| Compound | Space group | System | Functional | Remark | Result |
|---|---|---|---|---|---|
| HfWSi2C4 | No. 156 | (11-20) slab, 6.4 Å film | r²SCAN+SOC | - | average DOS within approximately ±0.2 eV of the Fermi level 0.150 states/eV per atom |
| MgLaPd4In2 | No. 166 | (11-20) slab, 4.5 Å film | DFT-PBEsol | - | average DOS within approximately ±0.2 eV of the Fermi level 0.433 states/eV per atom |
| NbNi3 | No. 194 | (0001) slab, 4.3 Å film | hybrid DFT (HSE06) | - | average DOS within approximately ±0.2 eV of the Fermi level 0.380 states/eV per atom |
| IrPd3 | No. 139 | - | DFT (r2SCAN) | - | average DOS within approximately ±0.2 eV of the Fermi level 1.518 states/eV per atom; average electron speed at the Fermi level 2.834 10⁵ m/s |
| anti-rutile dititanium nitride | - | (101) slab, 7.7 Å film | DFT-PBEsol | - | average DOS within approximately ±0.2 eV of the Fermi level 1.118 states/eV per atom |
| Ti3In | Pmmn | - | hybrid DFT (HSE06) | - | average DOS within approximately ±0.2 eV of the Fermi level 0.547 states/eV per atom |
| Mg6AuZn | No. 139 | (100) slab, 9.1 Å film | vdW-DF-C09 | - | average DOS within approximately ±0.2 eV of the Fermi level 0.346 states/eV per atom |
| Ba2Ag2CoO2Se2 | No. 139 | (100) slab, 8.1 Å film | DFT (LDA) | doubtful | average DOS within approximately ±0.2 eV of the Fermi level 0.376 states/eV per atom |
| InGa3 | I4/mmm | - | DFT (r2SCAN) | - | average DOS within approximately ±0.2 eV of the Fermi level 0.354 states/eV per atom; average electron speed at the Fermi level 15.76 10⁵ m/s |
| PdCu2Sn2 | No. 187 | (11-20) slab, 8.8 Å film | hybrid DFT (HSE06) | doubtful | average DOS within approximately ±0.2 eV of the Fermi level 0.403 states/eV per atom |
| Zn2In3 | - | slab model of the (100) surface, about 11 Å thick, with Al for the outermost In | DFT (r2SCAN) | doubtful | average DOS within approximately ±0.2 eV of the Fermi level 0.447 states/eV per atom |
| Ca2AuGa | No. 225 | (110) slab, 10.2 Å film | DFT (r2SCAN) | doubtful | average DOS within approximately ±0.2 eV of the Fermi level 0.637 states/eV per atom |
| CaPd3Au2 | No. 166 | (0001) slab, 14.0 Å film | DFT-PBEsol | - | average DOS within approximately ±0.2 eV of the Fermi level 0.539 states/eV per atom |
| Zr4RhGa | No. 97 | (100) slab, 16.6 Å film | DFT (r2SCAN) | - | average DOS within approximately ±0.2 eV of the Fermi level 0.894 states/eV per atom |
| AuAl | P4/nmm | (001) surface, 5.3 Å film | DFT (LDA) | doubtful | average DOS within approximately ±0.2 eV of the Fermi level 0.294 states/eV per atom |
| PdAl3 | No. 62 | (100) slab, 13.4 Å film | DFT (r2SCAN) | doubtful | average DOS within approximately ±0.2 eV of the Fermi level 0.321 states/eV per atom |
| FeCo5Ni2 | No. 139 | (100) slab, 6.9 Å film | hybrid DFT (HSE06) | doubtful: the cells may be in different spin or electronic states, so their differences needn't come from the stated change | average DOS within approximately ±0.2 eV of the Fermi level 0.263 states/eV per atom; spin polarisation in the vicinity of the Fermi level -13.44 % |
| TiV2 | - | (10-10) film, about 13 Å thick, with Zn for the outermost V | DFT-PBEsol | - | average DOS within approximately ±0.2 eV of the Fermi level 1.527 states/eV per atom |
| Nb2WMo4 | Fmm2 | (100) surface, 4.7 Å film | DFT (r2SCAN) | - | average DOS within approximately ±0.2 eV of the Fermi level 0.781 states/eV per atom |
| Rh3Pd | No. 123 | (110) slab, 7.6 Å film | hybrid DFT (HSE06) | doubtful | average DOS within approximately ±0.2 eV of the Fermi level 1.205 states/eV per atom |
| LaPd2Au | No. 51 | (001) slab, 20.5 Å film | DFT-PBEsol | - | average DOS within approximately ±0.2 eV of the Fermi level 0.389 states/eV per atom |
| SrIrSi | P213 | (001) surface, 12.9 Å film | SOGGA | - | average DOS within approximately ±0.2 eV of the Fermi level 0.514 states/eV per atom |
| Hf3Zn2In | - | slab model of the (101) surface, about 12 Å thick ({301} on the underlying tetragonal axes), with Ag for the outermost Zn | DFT (r2SCAN) | - | average DOS within approximately ±0.2 eV of the Fermi level 0.897 states/eV per atom |
| MoPt | No. 123 | (101) slab, 11.3 Å film | DFT-PBEsol | - | average DOS within approximately ±0.2 eV of the Fermi level 1.057 states/eV per atom |
| TiMo3 | - | (010) film, about 9 Å thick ({110} on the underlying cubic axes) | mBEEF | - | average DOS within approximately ±0.2 eV of the Fermi level 0.950 states/eV per atom |
| La3ZnIn2 | P4/mmm | (110) surface, 8.0 Å film | BLYP | - | average DOS within approximately ±0.2 eV of the Fermi level 1.417 states/eV per atom |
| WMo2O6 | No. 136 | (001) slab, 12.1 Å film | DFT-PBEsol | - | average DOS within approximately ±0.2 eV of the Fermi level 0.399 states/eV per atom |
| Rh2AgSn4 | No. 166 | (10-11) slab, 10.9 Å film | DFT-PBEsol | - | average DOS within approximately ±0.2 eV of the Fermi level 0.632 states/eV per atom |
| TaGeTe4 | Cmc21 | sheet, 1 layer | r²SCAN+D3(BJ) | doubtful | average DOS within approximately ±0.2 eV of the Fermi level 0.410 states/eV per atom |
| Ti2Ni3Cu3 | No. 155 | (10-10) slab, 5.9 Å film | DFT (r2SCAN) | - | average DOS within approximately ±0.2 eV of the Fermi level 0.769 states/eV per atom |
| La2Au4Ag3 | No. 69 | (001) slab, 7.2 Å film | HSE12 | doubtful | average DOS within approximately ±0.2 eV of the Fermi level 0.359 states/eV per atom |
| Y5CuIn4 | P4/mmm | (110) surface, 4.9 Å film | WC | - | average DOS within approximately ±0.2 eV of the Fermi level 1.016 states/eV per atom |